Calculated properties

r²SCAN+rVV10 predicts that Co(CO)3(NO) adsorbed on Ru(0001), with a full layer of H in fcc hollows (coverage 0.99 per nm², intact) (remark: at best metastable, as a reacted form is lower in r2SCAN+rVV10) has a closest-contact distance between adsorbate O and surface Ru atoms not bonded to each other of 3.51 Å.